Q: What does PBE give for VMnP2S6 (C2) (remark: doubtful)?
A: The electron effective mass is 1.27 m_0.

Q: What does r2SCAN give for PbCaZr2O6 (P4/mmm)?
A: The electron effective mass is 0.70 m_0.

Q: What does PBE give for Ga2B3P5 (Imm2) (+2.4% axial strain along [001] at fixed cross-section) (remark: doubtful: the gap is so narrow that the bands may be inverted)?
A: The electron effective mass is 0.33 m_0.

As measured, Si3N4 (amorphous) has an electron mass of 0.5 m_e (film, approximate value).
Task: estimate the PBE result for β-trisilicon tetranitride (under uniaxial strain of -0.8% in the [0001] direction).
Answer: electron effective mass 0.51 m_0

Task: estimate the GFN1-xTB (tight binding) result for ordered Ge0.2Si0.8C (Cm) (under an applied pressure of 12 GPa).
Answer: electron effective mass 0.40 m_0

Task: estimate the r2SCAN result for Sr3ZrTi2O9 (P4/mmm) (-1% biaxial strain in the (110) plane).
Answer: electron effective mass 0.68 m_0

Task: estimate the PBE result for CSn3O8 (R3m).
Answer: electron effective mass 0.34 m_0

Task: estimate the vdW-DF-cx result for ordered Mg0.4Zn0.6O (R3m) (under uniaxial strain of -2% in the [0001] direction).
Answer: electron effective mass 0.22 m_0